DFT results

trigonal C4MoSiW2 [P3m1], (11-20)-oriented surface, film thickness 6.2 Å by HISS+SOC (remark: doubtful: this k-mesh is coarse for a metal) → electron work function 4.8 eV
Cu5Mg, film, in (110) orientation,, approximately 10 Å thick, {311} in cubic notation by DFT-PBEsol → electron work function 4.5 eV
NiTe [R3m], sheet, 1 layer by HSE12s+SOC → electron work function 5.2 eV
cubic CSb2Ti6 [Fm-3m], (111)-oriented surface, film thickness 4.8 Å by DFT (LDA) → electron work function 3.9 eV
orthorhombic Al5Co6Ti [Cmmm], (010)-oriented surface, film thickness 18.1 Å by DFT-r2SCAN → electron work function 4.9 eV
monoclinic Au2CuTe4 [C2/m], (110)-oriented surface, film thickness 7.9 Å by AM05 → electron work function 4.7 eV
cubic AlNbNiRu [F-43m], (110)-oriented surface, film thickness 6.4 Å by DFT-HSE06 → electron work function 4.4 eV
GaYZn2, film, in (10-10) orientation,, thickness: approx. 7 Å, indexing: ordered cell, substitution: La for outermost Y by DFT-r2SCAN → electron work function 2.8 eV
cubic F6MoNa [Fm-3m], (001)-oriented surface, film thickness 12.6 Å by DFT-r2SCAN → electron work function 5.9 eV
hexagonal ordered Hf0.5Zr0.5As0.5P0.5 [P-6m2], (11-20)-oriented surface, film thickness 9.2 Å by DFT-HSE06 → electron work function 3.9 eV
orthorhombic Ge2Sn [Cmcm], (001)-oriented surface, 13.7 Å thick hydrogen-passivated film by DFT-HSE06 → electron work function 4.0 eV
L12 Ir3Ti [Pm-3m], (311)-oriented surface, film thickness 6.9 Å by vdW-DF3-opt1 → electron work function 4.8 eV